First-principles data

Hf₄Ru₇Ge₆ (hafnium ruthenium germanide) in Im-3m, substitutional niobium on the hafnium site (NbHf), site fraction 1/8 by LAK (remark: doubtful: it includes the strain energy of another functional's geometry) => substitution energy E_sub 1.40 eV
Ge3Si in R-3, As substituting for Si, 1 in 16 by r2SCAN+rVV10 => substitution energy E_sub 0.07 eV
RhTe6I3 in R-3c, Ir substituting for Rh, 1 in 4 by HSE06 (remark: doubtful: it includes the strain energy of another functional's geometry) => substitution energy E_sub 0.38 eV
cooperite (platinum(II) sulfide), substitutional niobium on the platinum site (NbPt), site fraction 1/16 by LDA (remark: doubtful: it includes the strain energy of another functional's geometry) => substitution energy E_sub 0.98 eV
Hf3TiSe8 in P-3m1, Br substituting for Se (site 3 of 4), 1 in 24 by r2SCAN (remark: doubtful: it includes the strain energy of another functional's geometry) => substitution energy E_sub -0.61 eV
Mn₂IrCo₂PtAl₂ in P-4m2, substitutional copper on the iridium site (CuIr), site fraction 1/4 by PBEsol => substitution energy E_sub 1.28 eV
MnNiF6 in R-3, Sn substituting for Mn, 1 in 4 by r2SCAN+rVV10 => substitution energy E_sub 0.00 eV
Ni₅Sb₂ (nickel antimonide) in P-1, substitutional bismuth on the antimony site (BiSb) (10-fold site), site fraction 1/8 by optB86b-vdW (remark: doubtful: it includes the strain energy of another functional's geometry) => substitution energy E_sub 1.01 eV
MgB₇ (magnesium heptaboride) in Imma, substitutional tin on the boron site (SnB) (site 5 of 5), site fraction 1/56 by r2SCAN+D3(BJ) => substitution energy E_sub 6.83 eV
Zr₃NbC₂N₂ in P-6m2, substitutional antimony on the niobium site (SbNb), site fraction 1/4 by MS0 (remark: doubtful: it includes the strain energy of another functional's geometry) => substitution energy E_sub 6.66 eV
Cu2In2S3Te in C2, Ag substituting for Cu, 1 in 8 by HSE06 (remark: doubtful: it includes the strain energy of another functional's geometry) => substitution energy E_sub 0.31 eV
Cd₄Hg₂S₅Se in P3m1, substitutional aluminum on the mercury site (AlHg) (next to 1 S and 3 Se), site fraction 1/6 by r2SCAN => substitution energy E_sub -1.42 eV
LaZnSi in P-6m2, Li substituting for Zn, 1 in 8 by PET-OMAD-S (machine-learned potential) => substitution energy E_sub 0.43 eV
Ag2GeSTe2 in Cm, Hg substituting for Ag, 1 in 12 by optPBE-vdW (remark: doubtful: it includes the strain energy of another functional's geometry) => substitution energy E_sub 0.10 eV
Zn₇S₃Se₄ in R3m, substitutional phosphorus on the selenium site (PSe) (site 2 of 4), site fraction 1/12 by HSE06 (remark: doubtful: it includes the strain energy of another functional's geometry) => substitution energy E_sub 2.44 eV
SnSr2O4 in P4_2/ncm, Re-for-Sn substitution, 1 of 4 replaced by LDA (remark: doubtful: it includes the strain energy of another functional's geometry) => substitution energy E_sub 1.22 eV